* GaAs, As-on-Ga antisite, charge +1, spin 1/2, about Td symmetry, nucleus: As with 3 Ga at 2.47 to 2.48 Å and 1 As at 2.54 Å, with the most spin, mean of 4 alike: HSE (remark: the isotropic part lacks core polarization; in a test radical the isotropic part was over 25% off the all-electron value) ⁷⁵As isotropic hyperfine coupling constant a_iso 151 MHz, ⁷⁵As anisotropic HFCC (A∥ − A_iso)/2 55.6 MHz